DFT results

1. CsBaSb (Pnma): HSE06, on r2SCAN's cells pressure coefficient of the HSE06 band gap 164.3 meV per GPa
2. zinc blende InSb: HSE06, on r2SCAN+rVV10's cells pressure coefficient of the HSE06 band gap 146.3 meV per GPa
3. CdP$_4$ (P2$_1$/c): HSE06, on r2SCAN's cells pressure coefficient of the HSE06 band gap -70.3 meV per GPa
4. Cs$_5$CuAs$_2$ (R-3m): HSE06, on r2SCAN+rVV10's cells pressure coefficient of the HSE06 band gap -71.6 meV per GPa
5. cubic Rb$_2$Se: HSE06, on r2SCAN+rVV10's cells pressure coefficient of the HSE06 band gap 127.8 meV per GPa
6. LiTlHfSe$_3$ (Cmcm): HSE06, on r2SCAN's cells pressure coefficient of the HSE06 band gap -101.0 meV per GPa
7. TlCdI3 (Cc): HSE06, on r2SCAN's cells pressure coefficient of the HSE06 band gap -662.3 meV per GPa
8. Hg2TeS (P3221): HSE06, on r2SCAN+rVV10's cells pressure coefficient of the HSE06 band gap -236.3 meV per GPa